Calculated properties

At the rev-vdW-DF2 level, MnTe<sub>4</sub>Ti [P-3m1] (+1.5% biaxial strain in the (0001) plane) shows a V/N of 26 Å³/atom.